Simulation summary

bixbyite Y2O3 exposing an adsorbate-free (111) plane; r2SCAN ΔSCF on r2SCAN+rVV10 geometries (remark: its lab check passed, but had no case like this; its calibration, in a metal, may not carry over); Y 3d5/2 core-level binding energy of an interior atom about 4 Å below the surface (relative to vacuum, calibrated against one experimental peak): 160.76 eV